{"compound": "α-cristobalite SiO2(101) with 4.9 single silanols per nm²", "system": "band of the bend of CH bonded to two C and Hf (the 7th highest in wavenumber of 7 such; 2 modes per cell) at the reacting site after the step O-H* + Hf(MeCp)2Me(OMe) → O-Hf(MeCp)Me(OMe)* + MeCpH, 1.6 nm² cell", "method": "r2SCAN+rVV10", "remark": "such values missed their lab check in r2SCAN+rVV10; the product may have lower forms", "harmonic band position averaged over modes with intensities as weights [1/cm]": 824, "harmonic wavenumber after deuteration (H → D) [1/cm]": 640}